First-principles data

At the PBEsol + Boltzmann transport with a constant relaxation time level, LiAuSn [P63/mmc] (r2SCAN structure) (remark: the same calculation in r2SCAN missed its lab check on Hall coefficients for a constant mean free path) shows a normal Hall coefficient at 295 K (low field along a, negative for n-type conduction) of 1.68 ×10⁻¹⁰ m³/C, a RH (ordinary, B → 0, B ∥ c, T = 295 K, negative if electron-like) of 3.21 ×10⁻¹⁰ m³/C and a direction-averaged ordinary low-field Hall coefficient RH at 295 K (negative for electrons) of 2.19 ×10⁻¹⁰ m³/C.

At the rev-vdW-DF2 level, an ordered monolayer of the thiol C11H24OS (R-SH → RS* + ½ H2, R = 11-hydroxyundecyl) on clean cobalt (0001) surface (3.81 × 10¹⁴ molecules/cm², 1 per cell) (remark: this kind of calculation missed its lab check; such changes were mostly too negative) shows a work function shift ΔΦ on coating of -2.70 eV.